When the reaction Ta(NMe2)5 → Ta(NMe2)4* + NMe2* (Ta(NMe2)5 = pentakis(dimethylamido)tantalum) at a full inhibitor layer of butanethiol (bound by BuSH → C4H9S* + ½ H2; 6.1 per nm²), less one molecule per cell, on clean Cu(111) (slab cell with a surface area of 1.48 nm²) is calculated with r2SCAN+rVV10 (remark: a surface atom is drawn up, over an unknown barrier; an unconfirmed saddle), the q_Bader of the reacting Cu atom at the transition state is 0.51 e, the q_Bader of the reacting Ta atom at the transition state is 2.30 e and the q_Bader of the reacting N atom at the transition state is -1.14 e.